DFT results

When Hg<sub>In</sub> (site 2 of 2) in tetragonal Mg<sub>12</sub>PtIn<sub>3</sub> (No. 123) (substitution level 1/6) is calculated with rMS-RPBEl (remark: doubtful: it includes the strain energy of another functional's geometry), the substitution energy is -0.4 eV.

We ran SOGGA on Hg<sub>Au</sub> in monoclinic Y<sub>6</sub>AuAg<sub>5</sub> (No. 10) (substitution level 1/4) (remark: doubtful: it includes the strain energy of another functional's geometry) and found that its substitution energy is 0.4 eV.

When N<sub>O</sub> in cubic BaNbO<sub>3</sub> (substitution level 1/24) is calculated with DFT (LDA) (remark: doubtful: it includes the strain energy of another functional's geometry), the substitution energy is 2.3 eV.

When Ag<sub>Cu</sub> (site 1 of 3) in orthorhombic Ca<sub>4</sub>Cu<sub>3</sub>Al (No. 25) (substitution level 1/12) is calculated with DFT-r2SCAN, the substitution energy is -0.4 eV.

We ran DFT-r2SCAN on S<sub>O</sub> in rhombohedral Sr<sub>2</sub>CuO<sub>2</sub>Cl (No. 166) (substitution level 1/8) and found that its substitution energy is 2.3 eV.

We ran r2SCAN+SOC on Sb<sub>Si</sub> (5-fold site) in orthorhombic Ba<sub>2</sub>Al<sub>4</sub>Si<sub>3</sub>Ge (No. 21) (substitution level 1/9) (remark: doubtful: it includes the strain energy of another functional's geometry) and found that its substitution energy is -0.1 eV.

When Hf substituting for Cu in CuBC4N4 (P-43m) (1 in 4) is calculated with SCAN+rVV10 (remark: doubtful: it includes the strain energy of another functional's geometry), the substitution energy is 0.6 eV.

We ran MS1 on Sn<sub>As</sub> in trigonal In<sub>3</sub>AlN<sub>3</sub>As (No. 156) (substitution level 1/4) (remark: doubtful: it includes the strain energy of another functional's geometry) and found that its substitution energy is 2.1 eV.

We ran r2SCAN+rVV10 on Se<sub>P</sub> (9-fold site) in hexagonal Mn<sub>3</sub>Ru<sub>3</sub>ZnP<sub>4</sub> (No. 187) (substitution level 1/12) and found that its substitution energy is 2.2 eV.

When Br substituting for Te in 1T-HfTe2 (P-3m1) (1 in 18) is calculated with r2SCAN+D3(BJ), the substitution energy is -0.7 eV.

We ran DFT-r2SCAN on Sc<sub>Zr</sub> (14-fold site) in trigonal Zr<sub>6</sub>FeSb<sub>2</sub> (No. 157) (substitution level 1/18) and found that its substitution energy is 0.1 eV.

We ran DFT-PBEsol on As<sub>Si</sub> (next to 4 Ge, 5 Si, 3 Ta and 2 Ti) in monoclinic Ti<sub>2</sub>Ta<sub>2</sub>Ge<sub>3</sub>Si<sub>5</sub> (No. 5) (substitution level 1/10) and found that its substitution energy is 0.4 eV.

When Br<sub>P</sub> (site 2 of 5) in monoclinic BeP<sub>2</sub> (No. 15) (substitution level 1/32) is calculated with DFT-HSE06 (remark: doubtful: it includes the strain energy of another functional's geometry), the substitution energy is 2.5 eV.

When Au<sub>Hg</sub> in monoclinic RbHgSbSe<sub>3</sub> (No. 14) (substitution level 1/4) is calculated with DFT-PBEsol, the substitution energy is 1.1 eV.

When Mg<sub>Sn</sub> in monoclinic In<sub>4</sub>Sn (No. 12) (substitution level 1/6) is calculated with DFT-r2SCAN, the substitution energy is -0.1 eV.

When Ni substituting for Pd in SrMg4Pd2 (P42/mnm) (1 in 8) is calculated with DFT-PBEsol, the substitution energy is 1.4 eV.